DFT results

The band of the symmetric C-H stretch of CH3 bonded to Si (3 modes per cell) at the reacting site after the step O-H* + SiMe3(NMe2) → O-SiMe3* + HNMe2 on amorphous Al2O3 with 7.2 OH/nm² (1.1 nm² surface cell) was studied in PBEsol (remark: such values missed their lab check in r2SCAN+rVV10; one small patch, and a learned potential made the glass; the product may have lower forms), where its intensity-weighted ⟨ν̃_harm⟩ equals 2941 cm-1.
Within PBEsol, the band of the Si-O stretch of OH bonded to Ru and Si (mixed with the motion of the slab's own bonds; bend of CH bonded to two C and Ru; one mode per cell) at the reacting site after the step O-H* + Ru(EtCp)(dmpd) → O-Ru(EtCp)* + Hdmpd (dmpd = 2,4-dimethylpentadienyl) on (101) surface of α-cristobalite SiO2 with 4.9 Q³ silanols/nm² (1.6 nm² surface cell) (remark: such values missed their lab check in r2SCAN+rVV10; the product may have lower forms) is found to have an ω_harm of 834 cm-1.
A N_Si-N_i pair in elemental silicon-I (charge 0, C2 symmetry, local vibrational mode: the highest of 4, shared by the defect's N and N) was studied in HSE06 at r2SCAN's lattice, where its harmonic wavenumber for a supercell of 64 lattice sites with single-k-point sampling equals 806 cm-1.
Within PBEsol at r2SCAN's lattice, a Si_Hf-N_i pair in monoclinic hafnium dioxide (space group P2_1/c) (charge +2, C1 symmetry, local vibrational mode: the highest of 4) (remark: its lab check passed, but had no case like this) is found to have a harmonic vibrational wavenumber of 1295 cm-1.
A gain peak (mostly the N-H stretch of hydrogen-bonded NH bonded to two Si) in the infrared difference spectrum (after less before, reacting groups only, field normal to the surface, 20 cm-1 line width) of the step N-HfCl3* + NH3 → N-HfCl2(NH2)* + HCl (earlier: HfCl4 binds at N-H and loses Cl as HCl) on β-Si3N4(0001) with NH2 and NH coverages of 6.0 and 6.0 nm⁻² (1.5 nm² surface cell) was studied in r2SCAN+rVV10 (remark: such values missed their lab check in r2SCAN+rVV10; the product may have lower forms), where its ω_harm equals 3103 cm-1.
A B_Al-H_i pair in wurtzite aluminium nitride (space group P6_3mc) (charge -1, Cs symmetry, local vibrational mode: the highest of 5, mainly a stretch of B-H) was studied in PBEsol at r2SCAN's lattice, where its harmonic vibrational wavenumber equals 2313 cm-1.
C_i in 4H-carborundum (space group P6_3mc) (4H polytype, charge +2, Cs symmetry, local vibrational mode: the highest of 2, mainly a stretch of C-C) was studied in PBEsol at r2SCAN's lattice, where its harmonic vibrational wavenumber equals 1701 cm-1.